Calculations on monoclinic Y6PtGe2Se3 in C2/m, no. 12 with r²SCAN+rVV10 yield a total density of states (TDOS) at EF of 0.35 per eV per atom and a band value of the electronic specific heat coefficient of 9.8 mJ/(mol K²).
Calculations on monoclinic CsSeS2 in C2/c, no. 15 with r²SCAN+rVV10 yield a total density of states (TDOS) at EF of 0.19 per eV per atom and a band value of the electronic specific heat coefficient of 1.84 mJ/(mol K²).
Calculations on monoclinic BaSrAg in C2/m, no. 12 with r2SCAN yield a total density of states (TDOS) at EF of 0.83 per eV per atom and a band value of the electronic specific heat coefficient of 5.85 mJ/(mol K²).
With r2SCAN, we obtain for Cu3Ti3NbO12 in R-3 a total density of states (TDOS) at EF of 0.15 per eV per atom and a band value of the electronic specific heat coefficient of 6.8 mJ/(mol K²).
With r2SCAN, we obtain for orthorhombic Ca6Al2Sn in Immm, no. 71 a total density of states (TDOS) at EF of 0.41 per eV per atom and a band value of the electronic specific heat coefficient of 8.82 mJ/(mol K²).
Calculations on tetragonal Sr4ZnIn in P4/mmm, no. 123 with r2SCAN yield a total density of states (TDOS) at EF of 0.54 per eV per atom and a band value of the electronic specific heat coefficient of 7.62 mJ/(mol K²).
Calculations on orthorhombic BaCa2Zn in Immm, no. 71 with r2SCAN yield a total density of states (TDOS) at EF of 0.81 per eV per atom and a band value of the electronic specific heat coefficient of 7.68 mJ/(mol K²).
With r²SCAN+rVV10, we obtain for NaAl2Br8 in C2/m a total density of states (TDOS) at EF of 0.38 per eV per atom and a band value of the electronic specific heat coefficient of 9.8 mJ/(mol K²).